Computed values

Calculations on FeCo2CuN (P4/mmm) with DFT (r2SCAN) (remark: metallic, and in good metals electrons carry most of the heat) yield a bulk-to-shear modulus ratio of 2.26, a longitudinal wave velocity of 6.31 km/s, a S-wave velocity VS of 3.33 km/s, an average sound velocity of 3.72 km/s, a Debye temperature of 506 K and a κ_min of 1.5 W/m·K.